First-principles data

| Compound | Space group | System | Method | Remark | Formation energy [eV per atom] |
|---|---|---|---|---|---|
| Nb-Mo compound NbMo₂ | P3̄m1 | - | SevenNet-0 (machine-learned potential) | - | -0.18 |
| copper scandium sulfide CuScS₂ | I4̄2d | - | LDA | doubtful: it includes the strain energy of another functional's geometry | -1.32 |
| cobalt iridium silicide CoIr₂Si₂ | P3̄m1 | - | r2SCAN+rVV10 | - | -0.57 |
| Hf₂CTe | R3m | - | r²SCAN | - | -0.95 |
| Lu-Ni-Al compound LuNiAl₂ | Cmcm | - | GGA-PBEsol | - | -0.65 |
| barium cobalt rhodium arsenide BaCoRhAs₂ | I4̄m2 | - | AM05 | doubtful: it includes the strain energy of another functional's geometry | -0.70 |
| TaIrP | Pnma | - | GGA-PBEsol | - | -0.72 |
| Nb3Zn | Pm-3n | - | WC | doubtful: it includes the strain energy of another functional's geometry | 0.00 |
| Ta-V-Ir compound TaVIr₂ | P4/mmm | 3:3 superlattice | r²SCAN | - | -0.59 |
| Au-Ni compound Au₄Ni | I4/mmm | - | GGA-PBEsol | - | 0.02 |
| nickel platinum oxide NiPtO₄ | P3̄m1 | 2:2 superlattice | HSE | doubtful: it includes the strain energy of another functional's geometry | -0.45 |
| CaIrPtSiGe | Pmm2 | 1:1 superlattice | GGA-PBEsol | - | -0.86 |
| Hf-Cu compound HfCu₃ | Pm3̄m | - | LDA | doubtful: it includes the strain energy of another functional's geometry | 0.13 |
| CoAgCu4 | Amm2 | 1 + 1 superlattice | SCAN+rVV10 | doubtful: it includes the strain energy of another functional's geometry | 0.16 |
| GeAsSe | C2/m | - | rev-vdW-DF2 | - | -0.09 |
| molybdenum aluminum ruthenium nitride Mo₄AlRuN₂ | P6̄m2 | 1:1 superlattice | PET-MAD-S 1.6 (machine-learned potential) | - | -0.29 |
| SrCaNb2O6 | P4/mmm | 1 + 1 superlattice | HSE | doubtful: it includes the strain energy of another functional's geometry | -2.82 |
| VWIr4 | P2/m | 1 + 1 superlattice | vdW-DF3-opt1 | doubtful: it includes the strain energy of another functional's geometry | -0.32 |
| barium strontium gold arsenide BaSrAu₂As₂ | P3̄m1 | 1:1 superlattice | GGA-PBEsol | - | -0.94 |
| cobalt zinc silicide Co₂ZnSi | P4/mmm | - | WC | doubtful: it includes the strain energy of another functional's geometry | -0.39 |
| CuRu4 | C2/m | - | r²SCAN | - | 0.20 |
| cesium potassium niobium nitride CsKNb₂N₄ | F4̄3m | - | AM05 | doubtful: it includes the strain energy of another functional's geometry | -0.75 |
| Ti2Cd | I4/mmm | - | PET-OMAD-S (machine-learned potential) | - | -0.11 |
| cobalt nickel nitride Co₄Ni₄N | Pmm2 | 2:2 superlattice | SevenNet-l3i5 (machine-learned potential) | - | 0.00 |
| MoBO₄ | I4̄ | - | OFR2 | - | -1.95 |
| cubic perovskite CaNbO₃ | - | - | LDA | doubtful: it includes the strain energy of another functional's geometry | -3.13 |
| magnesium aluminum gallium selenide MgAlGaSe₄ | P2 | 2:2 superlattice | GGA-PBEsol | - | -0.84 |
| CsKGa2Pb2 | P4mm | - | AM05 | doubtful: it includes the strain energy of another functional's geometry | -0.18 |
| Co2V2Se3S3 | P-1 | 2 + 2 superlattice | GGA-PBEsol | - | -0.70 |
| lanthanum silver oxide LaAgO₂ | P2/c | - | HSE | - | -2.29 |
| La-Pd-Al-Ga compound LaPdAlGa | Amm2 | 1:1 superlattice | PET-MAD-S 1.6 (machine-learned potential) | - | -0.83 |
| Mg-Pd-Cu compound Mg₂PdCu₃ | R3̄m | - | HSE | doubtful: it includes the strain energy of another functional's geometry | -0.32 |